Calculated properties

CaH2O2, sheet, +0.75% biaxial strain in its plane by HSE06@PBE → electron affinity (EA) 1.0 eV